rhombohedral CdGa₂AsPO₇ [R3, #146] | TM (remark: doubtful: it includes the strain energy of another functional's geometry) | ΔHf -1.57 eV/atom
rhombohedral NiAg₂Mn₂O₆ [R3̄, #148] | rSCAN (remark: not the ground state; doubtful: it includes the strain energy of another functional's geometry) | ΔHf -1.38 eV/atom
Cs2VF2I4 [I4/mmm] | DFT (r2SCAN) | ΔHf -1.94 eV/atom
hexagonal Cs₂AgCuTe₂ [P6̄m2, #187] | AM05 | ΔHf -0.56 eV/atom
Sn3Pt2Te10 [P-3m1] | HSE06+D3(BJ) (remark: doubtful: it includes the strain energy of another functional's geometry) | ΔHf -0.28 eV/atom
trigonal In₃Se₂S [P3m1, #156] | HSE06+D3(BJ) | ΔHf -0.63 eV/atom
Zr4N4BrClI2 [Aem2] | PET-OMat-S+D3(BJ) (machine-learned potential) | ΔHf -1.79 eV/atom
C6H12N2O4 [P-1] | PBEsol+D3(BJ) | ΔHf -0.55 eV/atom
monoclinic Y₃Hg₄Al₂ [C2/m, #12] | MS0 (remark: doubtful: it includes the strain energy of another functional's geometry) | ΔHf -0.69 eV/atom
cubic YAgCuCd [F4̄3m, #216] | MACE-MPA-0 (machine-learned potential) | ΔHf -0.24 eV/atom
MgAg2F8 [I422] | DFT (LDA) (remark: doubtful: it includes the strain energy of another functional's geometry) | ΔHf -1.82 eV/atom
tetragonal CaCuBi [P4/nmm, #129] | LAK (remark: doubtful: it includes the strain energy of another functional's geometry) | ΔHf -0.40 eV/atom
rhombohedral KLi₂InF₆ [R3̄, #148] | SevenNet-0 (machine-learned potential) | ΔHf -2.75 eV/atom
hexagonal Au₂AgCu₂In [P6̄m2, #187] | optB88-vdW (remark: doubtful: it includes the strain energy of another functional's geometry) | ΔHf 0.04 eV/atom
orthorhombic Li₃CuI₄ [Amm2, #38] | DFT (PBEsol) | ΔHf -1.08 eV/atom
monoclinic Zn₃Hg₅S₈ [Pm, #6] | DFT (r2SCAN) | ΔHf -0.47 eV/atom
cubic NaCdF₃ [Pm3̄m, #221] | hybrid DFT (HSE06) | ΔHf -2.36 eV/atom
MgLaYO4 [Aem2] | DFT (PBEsol) | ΔHf -3.28 eV/atom
PtPd2Cu [P4/mmm] | hybrid DFT (HSE06) | ΔHf -0.13 eV/atom
triclinic C₆H₂B₂F₂Se₄ [P1̄, #2] | PET-MAD-S 1.6+D3(BJ) (machine-learned potential) | ΔHf -0.42 eV/atom
Na3AuTe2 [I4132] | DFT (r2SCAN) | ΔHf -0.88 eV/atom
tetragonal Ni₂NbGe₂ [I4/mmm, #139] | DFT (r2SCAN) | ΔHf -0.26 eV/atom
rhombohedral La₃Y₃Pd₈ [R3, #146] | PET-OMAD-S (machine-learned potential) | ΔHf -0.85 eV/atom
AgRbSn2O3 [R-3m] | MACE-MPA-0 (machine-learned potential) | ΔHf -1.09 eV/atom
trigonal Fe₃Pt₂Ni₅ [P3m1, #156] | DFT (r2SCAN) (remark: doubtful: it includes the strain energy of another functional's geometry) | ΔHf 0.02 eV/atom
Fe2AgAl3 [P4/mmm] | DFT (PBEsol) | ΔHf -0.29 eV/atom
tetragonal YRh₂GeP [I4mm, #107] | DFT (LDA) (remark: doubtful: it includes the strain energy of another functional's geometry) | ΔHf -1.08 eV/atom
monoclinic CaGeCl₄ [C2/m, #12] | r2SCAN+rVV10 | ΔHf -1.81 eV/atom
orthorhombic PdPtS₄ [Pca2₁, #29] | DFT (r2SCAN) | ΔHf -0.19 eV/atom
Hg2SiSe4 [I-42m] | hybrid DFT (HSE06) | ΔHf -0.41 eV/atom
monoclinic IrPbTe₄ [P2/m, #10] | r2SCAN+rVV10 | ΔHf -0.22 eV/atom
monoclinic Sr₂Ca₂Mg₂P₂BiSb [Cm, #8] | hybrid DFT (HSE06) (remark: doubtful: it includes the strain energy of another functional's geometry) | ΔHf -1.06 eV/atom